{"compound": "Ni2AuSn", "space_group": "Pmmn", "method": "r2SCAN meta-GGA", "imaginary part of the interband dielectric function at 3 eV": 13, "imaginary part of the interband dielectric function at 5 eV": 13}
{"compound": "Sc4Ni2Zn5", "space_group": "P2/m", "method": "r2SCAN meta-GGA", "imaginary part of the interband dielectric function at 0.5 eV": 121, "imaginary part of the interband dielectric function at 0.75 eV": 56, "imaginary part of the interband dielectric function at 1 eV": 34, "imaginary part of the interband dielectric function at 1.25 eV": 29, "imaginary part of the interband dielectric function at 1.5 eV": 21, "imaginary part of the interband dielectric function at 2 eV": 14}
{"compound": "Sr2MgNi4Sn3", "space_group": "P-4m2", "method": "r2SCAN meta-GGA", "imaginary part of the interband dielectric function at 3 eV": 7.0, "imaginary part of the interband dielectric function at 5 eV": 5.6}
{"compound": "Sr2Rh2Al3", "space_group": "C2/m", "method": "r2SCAN meta-GGA", "imaginary part of the interband dielectric function at 3 eV": 9.3, "imaginary part of the interband dielectric function at 5 eV": 4.1}
{"compound": "BiP", "space_group": "C2/m", "method": "r2SCAN+rVV10", "imaginary part of the interband dielectric function at 0.5 eV": 22, "imaginary part of the interband dielectric function at 0.75 eV": 15, "imaginary part of the interband dielectric function at 1 eV": 20, "imaginary part of the interband dielectric function at 1.25 eV": 14, "imaginary part of the interband dielectric function at 1.5 eV": 14, "imaginary part of the interband dielectric function at 2 eV": 9.8}
{"compound": "W4Rh5Cu", "space_group": "Pmmm", "method": "r2SCAN meta-GGA", "imaginary part of the interband dielectric function at 0.5 eV": 75, "imaginary part of the interband dielectric function at 0.75 eV": 49, "imaginary part of the interband dielectric function at 1 eV": 43, "imaginary part of the interband dielectric function at 1.25 eV": 44, "imaginary part of the interband dielectric function at 1.5 eV": 42, "imaginary part of the interband dielectric function at 2 eV": 35}
{"compound": "Sn5SbSe4", "space_group": "I4/m", "method": "r2SCAN+rVV10", "imaginary part of the interband dielectric function at 3 eV": 18, "imaginary part of the interband dielectric function at 5 eV": 3.7}
{"compound": "Ca2RhPt3Ge4", "space_group": "P-4m2", "method": "r2SCAN meta-GGA", "imaginary part of the interband dielectric function at 0.5 eV": 52, "imaginary part of the interband dielectric function at 0.75 eV": 51, "imaginary part of the interband dielectric function at 1 eV": 41, "imaginary part of the interband dielectric function at 1.25 eV": 31, "imaginary part of the interband dielectric function at 1.5 eV": 28, "imaginary part of the interband dielectric function at 2 eV": 17}
{"compound": "LaNi2Al9", "space_group": "I41/amd", "method": "r2SCAN meta-GGA", "imaginary part of the interband dielectric function at 3 eV": 17, "imaginary part of the interband dielectric function at 5 eV": 7.1}
{"compound": "Y3Al2Ge4", "space_group": "P-1", "method": "r2SCAN meta-GGA", "imaginary part of the interband dielectric function at 3 eV": 17, "imaginary part of the interband dielectric function at 5 eV": 9.6}
{"compound": "3R-tantalum carbosulfide", "method": "r2SCAN+rVV10", "imaginary part of the interband dielectric function at 3 eV": 10, "imaginary part of the interband dielectric function at 5 eV": 13}
{"compound": "PtInGe", "space_group": "R-3m", "method": "r2SCAN meta-GGA", "imaginary part of the interband dielectric function at 3 eV": 14, "imaginary part of the interband dielectric function at 5 eV": 6.9}